Computed values

[r²SCAN+rVV10] uncovered (111) face of CoSi₂ with a terminal silicon–cobalt–silicon trilayer, Co atom (in C2CoNO3; bonded to N and 2 C, and to Si and Co of the surface) of reacted Co(CO)3(NO) (split into C2CoNO3 (on Co and Si) and CO (on Co)), coverage 0.91 × 10¹⁴ cm⁻² (remark: other products may be lower): bonded Co–N distance = 1.65 angstrom, length of the shortest cobalt–carbon bond = 1.76 angstrom, longest Co–C bond length = 1.78 angstrom, length of the Co-Si bond to the substrate = 2.55 angstrom, Co–Co(surface) bond distance = 2.61 angstrom, height relative to the topmost heavy atom of the surface before adsorption = 1.9 angstrom